First-principles data

We ran r²SCAN+rVV10 on a full inhibitor layer of octylphosphonic acid (bound by OctPO3H2 + NH2* → PC8H18O3* + NH3) on amorphous Si$_{3}$N$_{4}$ surface with 4.3 NH$_{2}$ nm⁻² and 4.3 NH nm⁻² (in-plane cell area 1.16 nm², areal density of 4.3 molecules/nm²) (remark: one patch of a glass that a learned potential made; the slab has a lower form) and found that its highest occupied level of the slab relative to vacuum is -6.05 eV and its lowest unoccupied state of the slab, referenced to vacuum is -1.99 eV.
We ran r²SCAN+rVV10 on Si$_{0.5}$Ge$_{0.5}$(100)-(2×1), one H per dimer atom, with 4.9 H per nm² then replaced by Cl (surface unit cell of 1.23 nm²) (remark: one random arrangement of the alloy; this method missed its lab check on level shifts) and found that its valence band maximum of the slab relative to vacuum is -6.00 eV and its absolute conduction band edge energy of the slab (vacuum scale) is -4.68 eV.
We ran r²SCAN+rVV10 on the etch step (*O)3SiF + HF(g) + NH3(g) → (*O)2SiF2 + *OH + NH3(g) (HF breaking the Si-O back bond, with NH3 as the proton's relay) on (101) face of low cristobalite (SiO$_{2}$) bearing 4.9 F atoms per nm² (1.63 nm² supercell) and found that its energy of the highest occupied state of the initial slab, referenced to vacuum is -9.39 eV, its vacuum-aligned LUMO level of the starting slab is -2.32 eV, its E$_{HOMO}$ of the reacted slab (E$_{vac}$ = 0, any gas product removed) is -9.27 eV and its lowest unoccupied orbital energy ε$_{LUMO}$ of the slab relative to E$_{vac}$ (post-step, any volatile product removed) is -2.27 eV.
We ran r²SCAN+rVV10 on the etch step (*Si)3SiBr + H2O(g) → (*Si)2SiBr(OH) + *SiH (H2O breaking the Si-Si back bond) on Si(111) with a single bromine atom chemisorbed on each first-layer silicon atom (1.15 nm² supercell) (remark: its k-points omit Γ, so the gap may be too wide) and found that its energy of the highest occupied state of the initial slab, referenced to vacuum is -5.68 eV and its vacuum-aligned LUMO level of the starting slab is -4.40 eV.
When aminated monoclinic HfO2(001), with 3.8 bridging NH2 and 3.8 bridging OH per nm², after replacing 1.9 NH2 per nm² by Br (1.05 nm² cell) is calculated with HSE06//r²SCAN+rVV10 (remark: a rebuilt layer, which a real surface needn't reach; the starting surface has a lower form), the valence band maximum of the slab relative to vacuum is -6.93 eV and the absolute conduction band edge energy of the slab (vacuum scale) is -1.76 eV.
We ran r²SCAN+rVV10 on the etch step (*Ge)2(*GeH)GeF + HF(g) → (*Ge)(*GeH)GeF2 + *GeH (HF breaking the Ge-Ge back bond) on H-terminated Ge(100)-(2×1) (one H per dimer atom) (1.28 nm² supercell) (remark: its k-points omit Γ, so the gap may be too wide) and found that its energy of the highest occupied state of the initial slab, referenced to vacuum is -5.22 eV and its vacuum-aligned LUMO level of the starting slab is -3.83 eV.
We ran r²SCAN+rVV10 on the reaction GaH(g) → GaH* (adsorption of a growth species) on clean GaN(11$\bar{2}$0) slab (1.14 nm² surface cell) (remark: its k-points omit Γ, so the gap may be too wide) and found that its highest occupied level of the slab (before adsorption, relative to vacuum) is -6.21 eV, its lowest unoccupied level of the slab (before adsorption, relative to vacuum) is -3.12 eV, its highest occupied level of the slab (with the molecule adsorbed, relative to vacuum) is -5.67 eV and its lowest unoccupied level of the slab (with the molecule adsorbed, relative to vacuum) is -3.31 eV.
We ran r²SCAN+rVV10 on a full inhibitor layer of pyrrole (bound by pyrrole + OH* → C4H4N* + H2O) on OH-terminated amorphous Al$_{2}$O$_{3}$ (7.2 OH nm⁻²) (in-plane cell area 1.11 nm², areal density of 2.7 molecules/nm²) (remark: one patch of a glass that a learned potential made; sensitive to the site; the slab has a lower form; this layer may not form) and found that its highest occupied level of the slab relative to vacuum is -5.52 eV and its lowest unoccupied state of the slab, referenced to vacuum is -2.77 eV.
When a neutral C atom on Si's site in clean Si(001)-2×1, calculated in a cell of four dimers (1.18 nm² surface cell) is calculated with r²SCAN+rVV10 (remark: its k-points omit Γ, so the gap may be too wide), the highest occupied level of the slab (with C in the top atomic layer, relative to vacuum) is -5.20 eV, the lowest unoccupied level of the slab (with C in the top atomic layer, relative to vacuum) is -4.76 eV, the highest occupied level of the slab (with C in the second atomic layer, relative to vacuum) is -5.25 eV and the lowest unoccupied level of the slab (with C in the second atomic layer, relative to vacuum) is -4.98 eV.
When the etch step NF3(g) → F (on 1 Mg) + NF2 (on 3 Mg and 1 O) (NF3 breaking its N-F bond) on bare MgO(100) (1.41 nm² cell) is calculated with r²SCAN+rVV10, the energy of the highest occupied state of the initial slab, referenced to vacuum is -5.47 eV, the vacuum-aligned LUMO level of the starting slab is -1.40 eV and the Δμ$_{⊥}$ per cell (initial surface → TS, outward positive) is -0.39 e Å.
We ran r²SCAN+rVV10 on the etch step *Zr + *OH + HCl(g) → *Zr-Cl + H2O(g) (HCl turning OH into H2O) on hydroxylated monoclinic ZrO2(-111), with 2.3 terminal OH, 2.3 bridging OH and 2.3 H2O per nm² (1.33 nm² supercell) and found that its energy of the highest occupied state of the initial slab, referenced to vacuum is -6.65 eV, its vacuum-aligned LUMO level of the starting slab is -2.17 eV, its E$_{HOMO}$ of the reacted slab (E$_{vac}$ = 0, any gas product removed) is -6.84 eV and its lowest unoccupied orbital energy ε$_{LUMO}$ of the slab relative to E$_{vac}$ (post-step, any volatile product removed) is -2.40 eV.
When α-AlF$_{3}$(01$\bar{1}$2) with one extra AlF$_{3}$ formula unit (surface unit cell of 1.92 nm²) is calculated with HSE06-D3(BJ)//r²SCAN+rVV10, the valence band maximum of the slab relative to vacuum is -11.13 eV and the absolute conduction band edge energy of the slab (vacuum scale) is -3.02 eV.
We ran r²SCAN+rVV10 on the etch step *TiF2 + HF(g) → *TiF2-F + H (on 1 F) (HF splitting its H-F bond) on fluorinated anatase TiO2(101), with 5.2 terminal F and 5.2 bridging F per nm² (1.16 nm² cell) and found that its energy of the highest occupied state of the initial slab, referenced to vacuum is -9.69 eV, its vacuum-aligned LUMO level of the starting slab is -6.76 eV and its Δμ$_{⊥}$ per cell (initial surface → TS, outward positive) is 0.11 e Å.